Crystal  Space group  Case  Method  Remark  ΔE_f [eV]
Sc2ZrNiCu2Al3  Amm2, no. 38  C_i[0] defect, relative to the pure elements, supercell of 36 atoms  MACE-MPA-0 (machine-learned potential)  -  0.5
Ba4PdSeI2  P2/m, no. 10  Va_Pd[0] defect, relative to the pure elements, supercell of 32 atoms  GGA-PBEsol  -  1.1
K2Ag2TiSe4  C222, no. 21  Va_Ti[0] defect, relative to the pure elements, supercell of 36 atoms  GGA-PBEsol  doubtful  6.5
Rb5AgSb2  R-3m  neutral Sb vacancy, 32-atom cell, from the pure elements  MS-PBEl  doubtful: it includes the strain energy of another functional's geometry  3.1
La2Au4AgGe3  P-4m2, no. 115  Ge_Au[0] defect (site 2 of 3), relative to the pure elements, supercell of 30 atoms  r2SCAN-L  doubtful: it includes the strain energy of another functional's geometry  0.8
Ga3As2Sb  P-4m2, no. 115  As_Sb[0] defect, relative to the pure elements, supercell of 24 atoms  WC  doubtful: it includes the strain energy of another functional's geometry  -0.5
Be2Cd2Zn3S7  Cm, no. 8  Zn_Be[0] defect (site 1 of 2), relative to the pure elements, supercell of 42 atoms  r²SCAN  -  0.3
Ti2Ni9Sb  P4/mmm, no. 123  B_i[0] defect, relative to the pure elements, supercell of 48 atoms  r2SCAN+rVV10  -  0.2
LaAsS  Pnma, no. 62  As_S[0] defect, relative to the pure elements, supercell of 48 atoms  MACE-MPA-0+D3(BJ) (machine-learned potential)  -  2.5
ScPdAuAg  I-4m2, no. 119  Ag_Sc[0] defect, relative to the pure elements, supercell of 32 atoms  GAM  doubtful: it includes the strain energy of another functional's geometry  1.2
CaLaBi6  P4/mmm, no. 123  Va_Bi[0] defect (next to 8 Bi, 2 Ca and 2 La), relative to the pure elements, supercell of 32 atoms  GGA-PBEsol  doubtful  0.6
La3PdGe3  Imm2, no. 44  Va_La[0] defect (next to 5 Ge and 2 Pd), relative to the pure elements, supercell of 35 atoms  r2SCAN+SOC  doubtful: it includes the strain energy of another functional's geometry  3.2
ordered PtS0.5Te1.5  -  Va_Pt[0] defect (next to 1 S and 5 Te) in a sheet, relative to the pure elements, supercell of 36 atoms  HSE  doubtful: the cell, or its vacuum, may be too small for this result  2.9
RbKCaH4  I4mm  neutral H vacancy (site 3 of 3), 35-atom cell, from the pure elements  HSE  doubtful: it includes the strain energy of another functional's geometry  1.3
Ba2SrBr6  P31m, no. 157  Ba_i[0] defect, relative to the pure elements, supercell of 27 atoms  SevenNet-0 (machine-learned potential)  -  -0.1
Ca2Cu3ZnGa4  P-4m2, no. 115  Ga_Cu[0] defect (4-fold site), relative to the pure elements, supercell of 30 atoms  PET-MAD-S 1.6 (machine-learned potential)  -  -0.4
Ti5MoZn4  P4/mmm, no. 123  Va_Ti[0] defect (site 3 of 3), relative to the pure elements, supercell of 40 atoms  r²SCAN  -  3.4
LaCoO3  R-3c  neutral Li interstitial, 40-atom cell, from the pure elements  GGA-PBEsol  doubtful  0.9
Hg2Zn2Se3Te  R3m  neutral Zn vacancy (site 2 of 2), 32-atom cell, from the pure elements  vdW-DF2  doubtful: it includes the strain energy of another functional's geometry  1.4
InGeGaTe3  P3m1, no. 156  Va_Te[0] defect (next to 3 Ga and 3 In), relative to the pure elements, supercell of 24 atoms  SevenNet-l3i5 (machine-learned potential)  -  1.0
ordered Mg0.5Zn0.5SnO2  Pm, no. 6  Va_O[0] defect (site 1 of 4), relative to the pure elements, supercell of 32 atoms  rVV10  -  4.3
Au3Ag  Pmm2, no. 25  Au_Ag[0] defect, Ag-rich case, periodic cell with 32 atoms  SCAN+rVV10  doubtful: it includes the strain energy of another functional's geometry  0.2
Pb4SnS4Se  Cm, no. 8  Va_S[0] defect (site 1 of 4), relative to the pure elements, supercell of 30 atoms  r2SCAN+SOC  doubtful: it includes the strain energy of another functional's geometry  2.1
Co2AlSi  Fm-3m, no. 225  Co_Al[0] defect, relative to the pure elements, supercell of 32 atoms  HSE  doubtful: it includes the strain energy of another functional's geometry  1.2
Pd9In2Sb  P4/mmm, no. 123  Va_Pd[0] defect (site 4 of 4), relative to the pure elements, supercell of 24 atoms  r²SCAN  -  1.0
ordered In0.625Al0.375As0.75Sb0.25  P1, no. 1  Sb_i[0] defect, relative to the pure elements, supercell of 32 atoms  GGA-PBEsol  doubtful: the cell, or its vacuum, may be too small for this result  3.0
ordered In0.75Al0.25As0.5Sb0.5  Fmm2, no. 42  Va_In[0] defect (site 2 of 2), relative to the pure elements, supercell of 32 atoms  HSE  doubtful: it includes the strain energy of another functional's geometry  3.4
K3ZnF6  I4/m, no. 87  F_i[0] defect, relative to the pure elements, supercell of 30 atoms  r²SCAN  -  0.5
Y2NiSi3  P6/mmm, no. 191  Va_Y[0] defect (next to 12 Si), relative to the pure elements, supercell of 24 atoms  r²SCAN  -  4.3
BeLa3CrS7  P63, no. 173  O_i[0] defect, relative to the pure elements, supercell of 24 atoms  HSE  not the ground state  -0.9
Ti5C3P2  R-3m, no. 166  Va_Ti[0] defect (site 3 of 3), relative to the pure elements, supercell of 40 atoms  PET-OMAD-S (machine-learned potential)  -  6.3
Y2Cu7Al  P-4m2, no. 115  Va_Cu[0] defect (site 2 of 5), relative to the pure elements, supercell of 40 atoms  LDA  doubtful: it includes the strain energy of another functional's geometry  1.1